Simulation summary

Formula	Functional	Result
YIr₂(100) on a hexagonal GaN(11-20) substrate	r²SCAN+rVV10	shortest interfacial contact distance 2.14 Å; interface dipole 0.0637 eV
cubic C(110) on a trigonal SiO₂(01-11) substrate	r²SCAN+rVV10	shortest interfacial contact distance 1.40 Å